Simulation summary

AgAlHg2Te4 (space group I-42m, #121) by HSE -> calculated least direct gap 0.97 eV, calculated band gap with spin-orbit coupling 0.70 eV, calculated least direct gap with spin-orbit coupling 0.70 eV
CsIrO8V2 (space group P-3, #147) by HSE -> calculated least direct gap 0.87 eV